1. ullmannite-type IrSbSe (001), 12.4 Å film: HSE12 calculated band gap 1.11 eV
2. Pd14CuBi (Amm2), neutral Pd vacancy (site 5 of 7), 32-atom cell, from the pure elements: r2SCAN meta-GGA defect formation energy 1.32 eV
3. monoclinic Sn3AsTe2 (001) (#12), 6.6 Å film: HSE06 hybrid DFT density of states within about 0.2 eV of the Fermi level 0.309 states/eV per atom
4. orthorhombic Al6GaP4As3 (#44), neutral As antisite on the P site (site 2 of 2), 28-atom cell, from the pure elements: optB88-vdW (remark: doubtful: it includes the strain energy of another functional's geometry) defect formation energy 0.41 eV